| compound | case | method | remark | result |
|---|---|---|---|---|
| SiO$_2$ on fully strained Si$_{0.75}$Ge$_{0.25}$(001) (a$_∥$ = a_Si) | Si dangling bond (backed by two Si and one Ge, a model of the Pb1 centre) near the interface, 1.0 Å into the Si0.75Ge0.25 from interface 1, total charge 0, reaction: Si-Cl + H2O → Si-OH + HCl | r²SCAN + harmonic transition-state theory | one path at one site in one model; an end point may not be fully relaxed; only H's modes are counted, with one too many at the saddle; no tunnelling; not checked against measurements | KIE (k$_H$/k$_D$) of the forward reaction at 125 °C 1.0; KIE (k$_H$/k$_D$) of the forward reaction at 400 °C 1.0; kinetic isotope effect on the reverse rate constant, k$_H$/k$_D$, at 125 °C 0.4; kinetic isotope effect on the reverse rate constant, k$_H$/k$_D$, at 400 °C 0.6 |
| missing O atom near the interface of amorphous La$_2$O$_3$ with amorphous HfO$_2$ | 1.2 Å into the amorphous La2O3 from interface 1, total charge +1, reaction: H in the O vacancy → the vacancy + H on a nearby anion | r²SCAN + harmonic transition-state theory | one path at one site in one model; an end point may not be fully relaxed; may include a change elsewhere in the stack; only H's modes are counted; no tunnelling; not checked against measurements | KIE (k$_H$/k$_D$) of the forward reaction at 125 °C 1.3; KIE (k$_H$/k$_D$) of the forward reaction at 400 °C 1.4; kinetic isotope effect on the reverse rate constant, k$_H$/k$_D$, at 125 °C 3.5; kinetic isotope effect on the reverse rate constant, k$_H$/k$_D$, at 400 °C 2.2 |
| O vacancy near the interface of amorphous HfO$_2$ on one-layer MoS$_2$ | 2.1 Å into the amorphous HfO2 from interface 1, total charge +2, reaction: H in the O vacancy + H on a nearby anion → the vacancy + H2 | r²SCAN+rVV10 + harmonic transition-state theory | one path at one site in one model; only H's modes are counted; no tunnelling; not checked against measurements | KIE (k$_H$/k$_D$) of the forward reaction at 125 °C 3.1; KIE (k$_H$/k$_D$) of the forward reaction at 400 °C 2.1; kinetic isotope effect on the reverse rate constant, k$_H$/k$_D$, at 125 °C 2.9; kinetic isotope effect on the reverse rate constant, k$_H$/k$_D$, at 400 °C 2.2 |
| Si• with Ge, O and Si back bonds near the interface of HfO$_2$/SiO$_2$ on Si$_{0.5}$Ge$_{0.5}$(001) coherently strained to Si | 0.7 Å into the Si0.5Ge0.5 from interface 1, the upper (001) face of Si0.5Ge0.5 against SiO2, total charge 0, reaction: among the atoms of Si• + H2S, a step that breaks Ge-Si, Hf-S and S-H and forms Si-H and Si-S | r²SCAN + harmonic transition-state theory | one path at one site in one model; a more direct path may be much lower; only H's modes are counted, with one too many at the saddle; no tunnelling; not checked against measurements | KIE (k$_H$/k$_D$) of the forward reaction at 125 °C 2.1; KIE (k$_H$/k$_D$) of the forward reaction at 400 °C 1.4; kinetic isotope effect on the reverse rate constant, k$_H$/k$_D$, at 125 °C 1.8; kinetic isotope effect on the reverse rate constant, k$_H$/k$_D$, at 400 °C 1.3 |
| a Si dangling bond (backed by three Si) near the interface of HfSiO4 on Si(001) | 0.6 Å into the Si from interface 1, the upper (001) face of Si against HfSiO4, total charge 0, reaction: Si-H → bare Si + H on a nearby anion | r²SCAN + harmonic transition-state theory | one path at one site in one model; only H's modes are counted; no tunnelling; the same calculation in HSE06 missed its lab check | KIE (k$_H$/k$_D$) of the forward reaction at 125 °C 2.2; KIE (k$_H$/k$_D$) of the forward reaction at 400 °C 1.8 |
| a C dangling bond (backed by three Si) near the interface of Al2O3 on 4H-SiC(0001) | 0.9 Å into the 4H-SiC from interface 2, the C face, (000-1), of 4H-SiC against Al2O3, total charge 0, reaction: C-H → bare C + H in a nearby bond | r²SCAN + harmonic transition-state theory | one path at one site in one model; may include a change elsewhere in the stack; only H's modes are counted; no tunnelling; the same calculation in HSE06 missed its lab check | KIE (k$_H$/k$_D$) of the forward reaction at 125 °C 3.6; KIE (k$_H$/k$_D$) of the forward reaction at 400 °C 2.2; kinetic isotope effect on the reverse rate constant, k$_H$/k$_D$, at 125 °C 3.4; kinetic isotope effect on the reverse rate constant, k$_H$/k$_D$, at 400 °C 2.2 |
| O vacancy near the interface of SiO$_2$ on the polar faces of Al$_{0.25}$Ga$_{0.75}$N | 1.1 Å into the amorphous SiO2 from interface 2, the N face, (000-1), of Al0.25Ga0.75N against SiO2, total charge 0, reaction: Si-Si + H2O → Si-OH + H-Si | r²SCAN + harmonic transition-state theory | one path at one site in one model; the bonds that change differ from those named; an end point may not be fully relaxed; more than one step, with one saddle converged; the reactants have a lower arrangement; only H's modes are counted, with one too many at the saddle; no tunnelling; not checked against measurements | KIE (k$_H$/k$_D$) of the forward reaction at 125 °C 1.7; KIE (k$_H$/k$_D$) of the forward reaction at 400 °C 1.4 |
| an As dangling bond (backed by one Al, one Ga and one In) near the interface of Al2O3 on As-terminated In0.5Ga0.5As(001) | 1.1 Å into the In0.5Ga0.5As from interface 1, the upper As-terminated (001) face of In0.5Ga0.5As against Al2O3, total charge 0, reaction: among the atoms of As• + NH3, a step that breaks As-As and N-H and forms As-H and As-N | r²SCAN + harmonic transition-state theory | one path at one site in one model; a more direct path may be much lower; only H's modes are counted, with one too many at the saddle; no tunnelling; not checked against measurements | KIE (k$_H$/k$_D$) of the forward reaction at 125 °C 2.7; KIE (k$_H$/k$_D$) of the forward reaction at 400 °C 1.6; kinetic isotope effect on the reverse rate constant, k$_H$/k$_D$, at 125 °C 1.2; kinetic isotope effect on the reverse rate constant, k$_H$/k$_D$, at 400 °C 1.1 |
| Si dangling bond backed by two C and one O near the interface of SiO$_2$ on the (001) face of 3C-SiC | 0.8 Å into the 3C-SiC from interface 1, total charge +1, reaction: Si-H + H in a bond of the channel → bare Si + H2 | r²SCAN + harmonic transition-state theory | one path at one site in one model; the bonds that change differ from those named; more than one step, with one saddle converged; only H's modes are counted; no tunnelling; the same calculation in HSE06 missed its lab check | KIE (k$_H$/k$_D$) of the forward reaction at 125 °C 3.2; KIE (k$_H$/k$_D$) of the forward reaction at 400 °C 2.2; kinetic isotope effect on the reverse rate constant, k$_H$/k$_D$, at 125 °C 1.6; kinetic isotope effect on the reverse rate constant, k$_H$/k$_D$, at 400 °C 1.8 |
| O vacancy near the interface of amorphous Al$_2$O$_3$ on one-layer MoS$_2$ | 2.6 Å into the amorphous Al2O3 from interface 2, total charge +1, reaction: H in the O vacancy → the vacancy + H on a nearby anion | r²SCAN+rVV10 + harmonic transition-state theory | one path at one site in one model; only H's modes are counted; no tunnelling; not checked against measurements | KIE (k$_H$/k$_D$) of the forward reaction at 125 °C 2.1; KIE (k$_H$/k$_D$) of the forward reaction at 400 °C 1.7; kinetic isotope effect on the reverse rate constant, k$_H$/k$_D$, at 125 °C 4.6; kinetic isotope effect on the reverse rate constant, k$_H$/k$_D$, at 400 °C 2.6 |
| normal As–As bond in the vicinity of the GaAs(001)/Al$_2$O$_3$ interface (GaAs with As termination) | 1.0 Å into the GaAs from interface 1, the upper As-terminated (001) face of GaAs against Al2O3, total charge 0, reaction: As-As + NH3 → As-NH2 + H-As | r²SCAN + harmonic transition-state theory | one path at one site in one model; only H's modes are counted, with one too many at the saddle; no tunnelling; not checked against measurements | KIE (k$_H$/k$_D$) of the forward reaction at 125 °C 2.5; KIE (k$_H$/k$_D$) of the forward reaction at 400 °C 1.6 |
| regular Si–O bond in the interfacial region of SiO$_2$ on Si(001) | 0.7 Å into the amorphous SiO2 from interface 1, total charge 0, reaction: among the atoms of Si-O + HCl, a step that breaks Cl-H and forms Si-Cl and O-H | r²SCAN + harmonic transition-state theory | one path at one site in one model; a more direct path may be much lower; only H's modes are counted; no tunnelling; not checked against measurements | KIE (k$_H$/k$_D$) of the forward reaction at 125 °C 0.7; KIE (k$_H$/k$_D$) of the forward reaction at 400 °C 1.0; kinetic isotope effect on the reverse rate constant, k$_H$/k$_D$, at 125 °C 1.3; kinetic isotope effect on the reverse rate constant, k$_H$/k$_D$, at 400 °C 1.3 |
| Si₂Ge≡Si• defect at a HfO$_2$/SiO$_2$ dielectric on Si$_{0.75}$Ge$_{0.25}$(001) pseudomorphic to Si | 0.4 Å into the Si0.75Ge0.25 from interface 1, the upper (001) face of Si0.75Ge0.25 against SiO2, total charge 0, reaction: Si-H + HF → Si-F + H2 | r²SCAN + harmonic transition-state theory | one path at one site in one model; only H's modes are counted; no tunnelling; not checked against measurements | KIE (k$_H$/k$_D$) of the forward reaction at 125 °C 2.6; KIE (k$_H$/k$_D$) of the forward reaction at 400 °C 1.9; kinetic isotope effect on the reverse rate constant, k$_H$/k$_D$, at 125 °C 2.1; kinetic isotope effect on the reverse rate constant, k$_H$/k$_D$, at 400 °C 2.0 |